r2SCAN+rVV10 gives Y2ZrTe4 in C2/m an elastic constant (C11) of 118 GPa, an elastic constant (C12) of 41.4 GPa, an elastic constant (C13) of 17.9 GPa, an elastic constant (C22) of 80.1 GPa, an elastic constant (C23) of 25.1 GPa and an elastic constant (C33) of 98.7 GPa.

r2SCAN gives Nb12WAl3 in Pmmm an elastic constant (C44) of 57.1 GPa, an elastic constant (C55) of 38.5 GPa and an elastic constant (C66) of 54.1 GPa.

r2SCAN predicts that Cu9Al2Ge in P4/mmm has an elastic constant (C11) of 194 GPa, an elastic constant (C12) of 123 GPa, an elastic constant (C13) of 133 GPa, an elastic constant (C33) of 185 GPa, an elastic constant (C44) of 87.1 GPa and an elastic constant (C66) of 89.1 GPa.

r2SCAN predicts that TaCoB2 in Pnma has an elastic constant (C11) of 574 GPa, an elastic constant (C12) of 233 GPa, an elastic constant (C13) of 133 GPa, an elastic constant (C22) of 504 GPa, an elastic constant (C23) of 204 GPa and an elastic constant (C33) of 611 GPa.

r2SCAN+U gives Sr2GdMoO6 in P21/c an elastic constant (C11) of 225 GPa, an elastic constant (C12) of 119 GPa, an elastic constant (C13) of 81.9 GPa, an elastic constant (C22) of 229 GPa, an elastic constant (C23) of 76.6 GPa and an elastic constant (C33) of 265 GPa.

r2SCAN+U predicts that NiCo2O4 (nickel cobaltite) in Imma has an elastic constant (C11) of 358 GPa, an elastic constant (C12) of 139 GPa, an elastic constant (C13) of 151 GPa, an elastic constant (C22) of 397 GPa, an elastic constant (C23) of 192 GPa and an elastic constant (C33) of 235 GPa.

r2SCAN predicts that Ca2La3Pt2 in C2/m has an elastic constant (C46) of -1.1 GPa.

r2SCAN gives CaPdCu2Si in Imm2 an elastic constant (C11) of 122 GPa, an elastic constant (C12) of 64.9 GPa, an elastic constant (C13) of 98.8 GPa, an elastic constant (C22) of 129 GPa, an elastic constant (C23) of 91.6 GPa and an elastic constant (C33) of 145 GPa.

r2SCAN gives GaAl5 in Cmmm an elastic constant (C44) of 30.4 GPa, an elastic constant (C55) of 34.0 GPa and an elastic constant (C66) of 34.6 GPa.

r2SCAN+rVV10 predicts that La4AsSe2S in P2/m has an elastic constant (C11) of 129 GPa, an elastic constant (C12) of 40.8 GPa, an elastic constant (C13) of 59.1 GPa, an elastic constant (C22) of 131 GPa, an elastic constant (C23) of 60.4 GPa and an elastic constant (C33) of 109 GPa.

r2SCAN gives Rh4SnAs3 in Pm an elastic constant (C44) of 77.8 GPa, an elastic constant (C55) of 76.6 GPa, an elastic constant (C66) of 79.5 GPa, an elastic constant (C15) of 7.5 GPa, an elastic constant (C25) of 2.2 GPa and an elastic constant (C35) of -5.3 GPa.

r2SCAN+rVV10 predicts that C12H8CdI2N4O in P21 has an elastic constant (C46) of -1.4 GPa.

r2SCAN predicts that NaYP2O7 (sodium yttrium pyrophosphate) in P21 has an elastic constant (C11) of 108 GPa, an elastic constant (C12) of 31.4 GPa, an elastic constant (C13) of 31.8 GPa, an elastic constant (C22) of 57.9 GPa, an elastic constant (C23) of 2.3 GPa and an elastic constant (C33) of 78.7 GPa.

r2SCAN gives PdPt2Sn6 in P-3m1 an elastic constant (C11) of 138 GPa, an elastic constant (C12) of 79.9 GPa, an elastic constant (C13) of 84.5 GPa, an elastic constant (C33) of 135 GPa, an elastic constant (C44) of 29.1 GPa and an elastic constant (C14) of 2.3 GPa.

r2SCAN gives Sr3GeN3 in R-3 an elastic constant (C15) of -3.3 GPa.

r2SCAN gives Ag2PdSnF8 in P-1 an elastic constant (C45) of -7.8 GPa, an elastic constant (C46) of 0.0 GPa and an elastic constant (C56) of -4.6 GPa.

r2SCAN gives YZn3 in Pnma an elastic constant (C44) of 45.5 GPa, an elastic constant (C55) of 47.0 GPa and an elastic constant (C66) of 62.2 GPa.

r2SCAN gives orthorhombic MnAl6 an elastic constant (C11) of 227 GPa, an elastic constant (C12) of 28.5 GPa, an elastic constant (C13) of 38.0 GPa, an elastic constant (C22) of 183 GPa, an elastic constant (C23) of 61.6 GPa and an elastic constant (C33) of 157 GPa.

r2SCAN+rVV10 gives Ba2SiS4 (barium thiosilicate) in P21/m an elastic constant (C11) of 61.2 GPa, an elastic constant (C12) of 14.8 GPa, an elastic constant (C13) of 27.1 GPa, an elastic constant (C22) of 74.1 GPa, an elastic constant (C23) of 20.8 GPa and an elastic constant (C33) of 65.3 GPa.

r2SCAN predicts that Zn2O(SO4) in C2/m has an elastic constant (C46) of 16.4 GPa.

r2SCAN gives Ca3Ru4Ge4 in I-43m an elastic constant (C11) of 190 GPa, an elastic constant (C12) of 80.7 GPa and an elastic constant (C44) of 41.8 GPa.

r2SCAN predicts that Ce2Rh2Ga in C2/c has an elastic constant (C44) of 20.9 GPa, an elastic constant (C55) of 21.9 GPa, an elastic constant (C66) of 36.7 GPa, an elastic constant (C15) of -13.0 GPa, an elastic constant (C25) of 5.9 GPa and an elastic constant (C35) of -3.2 GPa.

r2SCAN+U predicts that BaZnMnF7 in P21/c has an elastic constant (C44) of 31.1 GPa, an elastic constant (C55) of 30.1 GPa, an elastic constant (C66) of 28.2 GPa, an elastic constant (C15) of 8.3 GPa, an elastic constant (C25) of -6.7 GPa and an elastic constant (C35) of 8.5 GPa.

r2SCAN gives LaPtCuIn5 in Imm2 an elastic constant (C11) of 120 GPa, an elastic constant (C12) of 56.8 GPa, an elastic constant (C13) of 46.4 GPa, an elastic constant (C22) of 140 GPa, an elastic constant (C23) of 64.5 GPa and an elastic constant (C33) of 122 GPa.